Relaxed structures from a DFT study of these cases:
- solid Zr(C15H39N4Si3)(Me) (C15H39N4Si3 has SMILES C[Si](C)(C)[N-]CCN(CC[N-][Si](C)(C)C)CC[N-][Si](C)(C)C); molecular crystal
- gaseous Zr(C15H39N4Si3)(Me) (C15H39N4Si3 has SMILES C[Si](C)(C)[N-]CCN(CC[N-][Si](C)(C)C)CC[N-][Si](C)(C)C)

They can include metastable forms, forms that only their symmetry keeps from distorting, and reference structures, such as a clean host or a free molecule. Many lattices were held, and may come from another functional.

The crystal (ZrSi3C16H42N4), relaxed in rev-vdW-DF2 with the lattice free:
{"group": "Pbca", "cell": {"a": 15.77, "b": 17.649, "c": 17.978}, "sites": [["C", "8c", 0.0054, 0.1473, 0.2739], ["C", "8c", 0.0129, 0.6793, 0.6466], ["C", "8c", 0.0133, 0.1574, 0.0446], ["C", "8c", 0.0412, 0.5811, 0.0751], ["C", "8c", 0.0823, 0.1475, 0.6469], ["C", "8c", 0.1053, 0.0115, 0.3353], ["C", "8c", 0.112, 0.0071, 0.0173], ["C", "8c", 0.1311, 0.0417, 0.7757], ["C", "8c", 0.1745, 0.745, 0.8263], ["C", "8c", 0.1798, 0.1276, 0.1238], ["C", "8c", 0.1883, 0.7166, 0.959], ["C", "8c", 0.1902, 0.1378, 0.4493], ["C", "8c", 0.2246, 0.6557, 0.4125], ["C", "8c", 0.2335, 0.6401, 0.9573], ["C", "8c", 0.2353, 0.5934, 0.664], ["C", "8c", 0.236, 0.7496, 0.261], ["H", "8c", 0.0164, 0.637, 0.4036], ["H", "8c", 0.0177, 0.602, 0.2633], ["H", "8c", 0.0191, 0.2195, 0.0493], ["H", "8c", 0.0194, 0.5601, 0.0206], ["H", "8c", 0.0231, 0.1656, 0.6744], ["H", "8c", 0.0248, 0.6208, 0.6272], ["H", "8c", 0.03, 0.6445, 0.5015], ["H", "8c", 0.0303, 0.6806, 0.7063], ["H", "8c", 0.0488, 0.6844, 0.2132], ["H", "8c", 0.0523, 0.1808, 0.2424], ["H", "8c", 0.0595, 0.7158, 0.6173], ["H", "8c", 0.0619, 0.5247, 0.8029], ["H", "8c", 0.0675, 0.0985, 0.6111], ["H", "8c", 0.0683, 0.0507, 0.8012], ["H", "8c", 0.0769, 0.5047, 0.4655], ["H", "8c", 0.0778, 0.6334, 0.0653], ["H", "8c", 0.0805, 0.5231, 0.5634], ["H", "8c", 0.0846, 0.5385, 0.099], ["H", "8c", 0.103, 0.1942, 0.6103], ["H", "8c", 0.1183, 0.7107, 0.9567], ["H", "8c", 0.119, 0.7172, 0.3192], ["H", "8c", 0.1245, 0.521, 0.8849], ["H", "8c", 0.1265, 0.5094, 0.2403], ["H", "8c", 0.1493, 0.0956, 0.1693], ["H", "8c", 0.1508, 0.6863, 0.8295], ["H", "8c", 0.1624, 0.0217, 0.3012], ["H", "8c", 0.1704, 0.6375, 0.4473], ["H", "8c", 0.176, 0.5174, 0.5113], ["H", "8c", 0.1766, 0.0292, 0.8207], ["H", "8c", 0.1788, 0.188, 0.1392], ["H", "8c", 0.181, 0.5813, 0.7008], ["H", "8c", 0.1861, 0.0758, 0.459], ["H", "8c", 0.1878, 0.1643, 0.5051], ["H", "8c", 0.2019, 0.735, 0.7093], ["H", "8c", 0.2049, 0.7456, 0.0114], ["H", "8c", 0.2107, 0.6047, 0.0039], ["H", "8c", 0.214, 0.6356, 0.6228], ["H", "8c", 0.2157, 0.6095, 0.9058], ["H", "8c", 0.221, 0.6246, 0.3593], ["H", "8c", 0.2439, 0.1899, 0.254], ["H", "8c", 0.2467, 0.1093, 0.1215], ["H", "8c", 0.2498, 0.0409, 0.6333], ["N", "8c", 0.1215, 0.1663, 0.4016], ["N", "8c", 0.1744, 0.1537, 0.9599], ["N", "8c", 0.1904, 0.2011, 0.7753], ["N", "8c", 0.2201, 0.7378, 0.3961], ["Si", "8c", 0.0505, 0.103, 0.3608], ["Si", "8c", 0.1205, 0.112, 0.034], ["Si", "8c", 0.1678, 0.1244, 0.7171], ["Zr", "8c", 0.1245, 0.2191, 0.8743]]}

A free molecule (16 C, 42 H, 4 N, 3 Si and 1 Zr atoms), relaxed in rev-vdW-DF2:
66
pbc="F F F"
H 0.192 -0.416 3.761
H -0.809 0.661 2.778
H -0.965 3.653 -0.28
H 0.267 2.725 -1.145
H 3.676 0.146 -0.904
H 2.856 -0.689 0.421
H 1.457 1.682 3.201
H 2.214 0.227 2.493
H 1.163 3.568 1.055
H -0.191 2.752 1.887
H 3.348 1.705 1.04
H 2.45 2.235 -0.411
H -1.275 -2.88 4.026
H -0.843 -4.482 3.385
H -2 -3.449 2.505
H 1.832 -2.135 4.089
H 2.78 -2.381 2.6
H 2.107 -3.776 3.475
H -0.285 -3.841 -0.019
H 1.081 -4.616 0.811
H 1.348 -3.135 -0.131
H -2.751 3.922 1.298
H -2.799 2.541 2.423
H -4.29 3.111 1.639
H -3.79 -0.621 -0.299
H -4.709 0.247 0.949
H -3.113 -0.427 1.338
H -3.406 3.37 -1.78
H -4.907 2.557 -1.28
H -3.731 1.704 -2.314
H 2.224 2.411 -3.067
H 2.937 1.543 -4.446
H 3.753 1.517 -2.872
H -0.546 0.869 -3.257
H -0.483 -0.849 -3.726
H 0.214 0.391 -4.789
H 3.672 -1.666 -3.142
H 2.83 -1.479 -4.697
H 2.11 -2.476 -3.405
H -2.277 -1.334 -2.087
H -2.181 -2.459 -0.717
H -0.962 -2.524 -2.006
N -0.037 -1.009 1.701
N -1.245 1.516 -0.253
N 1.565 -0.177 -1.197
C 0.092 0.017 2.745
C -0.386 2.708 -0.25
C 2.724 0.107 -0.339
C 1.325 0.876 2.449
C 0.479 2.695 1.014
C 2.506 1.452 0.362
C -1.073 -3.442 3.1
C 1.905 -2.736 3.168
C 0.637 -3.642 0.545
C -3.213 2.939 1.482
C -3.696 0.075 0.547
C -3.832 2.403 -1.467
C 2.765 1.495 -3.358
C 0.08 0.095 -3.735
C 2.679 -1.554 -3.608
C -1.572 -1.832 -1.395
N 1.224 1.427 1.086
Si 0.334 -2.661 2.122
Si -2.95 1.73 0.054
Si 1.772 -0.053 -2.925
Zr -0.279 -0.325 -0.247
